DFT results

Compound & Space group & System & Theory & Result \\
\hline
WMoSi4 & - & (100)-oriented slab, approximately 8 Å in thickness, {001}-oriented with respect to the parent tetragonal axes & RPBE & work function φ 4.41 eV \\
CaMgTe2 & No. 156 & (11-20) surface plane, thickness t = 9.5 Å & HSE06 hybrid DFT & calculated minimum vertical band gap 3.347 eV \\